Calculations on the (11-20) surface of PdPtSbI [P3m1] (6.3 Å film) with PBEsol yield a work function Φ of 4.7 eV.